1. GaSc4YN6 (Cm, no. 8), biaxially strained by -0.5% in the (100) plane: r2SCAN hole conductivity effective mass (directional harmonic mean) 0.542 m0, strain energy per atom 0.928 meV per atom, mean in-plane normal stress in the tension-positive convention -2.229 GPa